We ran MACE-MPA-0 (machine-learned potential) on TiSiO4 (space group Ima2) and found that its lowest optical-branch frequency at the BZ center (negative for an imaginary mode) is -82.14 cm-1.

We ran PBE on ScGaO₃ (space group No. 155) and found that its static k value is 20.1.

When Ca₂NH (space group No. 164) (same cell size and shape as Ca₂NF) is calculated with HSE06, the calculated lowest direct bandgap is 2.763 eV.

When PdNiGaAg (space group Cm) is calculated with PW91, the mean density of states in a window of roughly ±0.2 eV centred on E_F is 0.503 states/eV per atom and the ⟨v_F⟩ is 5.189 10⁵ m/s.